Calculated properties

compound, symmetry, system, functional, result
InAlO3, R3c, -, PBE0@PBE, calculated minimum direct band gap 4.516 eV
half-Heusler PtSbSc, F-43m, -, PET-OMat-S (machine-learned potential), VRH shear modulus G 51.60 GPa; Young's modulus (Voigt–Reuss–Hill average) 133.6 GPa; C11 162.5 GPa; C12 81.37 GPa; C44 60.59 GPa; Hill-averaged Poisson ratio 0.295
AsHgPZn2, P4mm, -, PBE+D3(BJ), calculated Eg 0.0 eV
SnGe, P63/mmc, -, PBEsol, ρ_calc 6.697 g cm⁻³; avg. NN distance rNN 2.875 Å; unit cell dimension a 3.992 Å; shortest interatomic distance involving Sn 2.875 Å
ordered HgCl0.5I0.5, I4mm, -, LDA, CBM effective mass 0.27 m_e
ordered In0.5Ga0.5Se, P3m1, +1.5% biaxial strain in the (0001) plane, r2SCAN+D3(BJ), direction-averaged hole mass mh (harmonic mean) 0.243 m_e; energy relative to the unstrained structure 3.494 meV/atom; average of the two in-plane principal stresses (tension taken as positive) 1.447 GPa
AsGa3P2, P3m1, -, r2SCAN+D3(BJ), calculated minimum direct band gap 1.777 eV
Bi4GeTe7, P-3m1, -0.5% uniaxial strain along [0001], rev-vdW-DF2, mean strain normal to the load axis 0.128 %